First-principles data

1. tetragonal SnSiGe2 [P-4m2, No. 115], Ga substitutional on Sn, 12.5% Ga-doped: r2SCAN meta-GGA lattice constant a 4.084 Å, lattice constant c 5.846 Å, mean distance from the doped site to its 4 nearest neighbours 2.448 Å, change in volume per atom -1.455 %
2. trigonal WTaS3Se [P3m1, No. 156], Sb substitutional on Se, sublattice concentration 1/4: r2SCAN+D3(BJ) substitution energy 2.32 eV
3. monoclinic Mo2Te3S [Cm, No. 8], 2D sheet, thickness of 2 layers: r2SCAN meta-GGA (remark: doubtful) ionization energy 4.42 eV
4. hexagonal SnNi3(0001) [P63/mmc, No. 194], film thickness 10.6 Å: LDA (VWN) (remark: doubtful: it includes the strain energy of another functional's geometry) surface energy 1.87 J/m2
5. tetragonal AlGa4As5(100) [I-4, No. 82], film thickness 13.5 Å: DFT (PBEsol) electron affinity 4.11 eV
6. trigonal Li5NaP2(11-20) [P3m1, No. 156], film thickness 8.6 Å: DFT-LDA ionization energy 3.72 eV
7. IrO2 [Pa-3], (001) surface, 7.3 Å film: DFT (PBEsol) density of states within about 0.2 eV of the Fermi level 0.712 states/eV per atom
8. rhombohedral VLiO2 [R-3m, No. 166]: DFT (PBEsol) lattice constant a 2.764 Å, lattice constant c 14.89 Å, density 4.546 g/cm³, mean distance to the nearest neighbour 2.008 Å, shortest distance between two atoms 1.994 Å; vs observed: a = 2.83, c = 14.87 Å (O3), density = 4.4 g/cm³
9. marcasite iron disulfide [Pnnm, No. 58]: HSE06 hybrid DFT calculated widest gap near the Fermi level 2.303 eV, calculated gap between filled and empty levels 2.303 eV
10. GeSb2SeTe3, neutral Te vacancy (next to 3 Ge and 3 Sb) in a sheet, supercell size: 28 atoms: r2SCAN meta-GGA (remark: doubtful) electron affinity 5.50 eV
11. monoclinic Sb4SeTe5 [C2/m, No. 12]: PET-OMat-S+D3(BJ) (machine-learned potential) lowest optical phonon at the zone centre (negative if imaginary) 44.87 cm⁻¹
12. orthorhombic TiSiGe [Fdd2, No. 43]: MACE-MPA-0 (machine-learned potential) volume 15.0 Å³/atom
13. NbWSe4 [P-6m2]: rev-vdW-DF2 density of states within about 0.4 eV of the Fermi level 0.412 states/eV per atom
14. GaAlP2 [P-4m2], neutral Al-on-Ga antisite, 32-atom cell, from the pure elements: PBE+D3(BJ) (remark: doubtful: it includes the strain energy of another functional's geometry) formation energy -0.39 eV
15. monoclinic hafnium oxide(001) [P21/c, No. 14], film thickness 5.2 Å: PET-OMat-S (machine-learned potential) surface energy 1.17 J/m2
16. trigonal Hf3SSe5 [P3m1, No. 156], As substitutional on Se (site 4 of 5), 5% As-doped: DFT-LDA (remark: doubtful) net spin moment of the cell 0.258 μB, largest spin moment on one atom 0.055 μB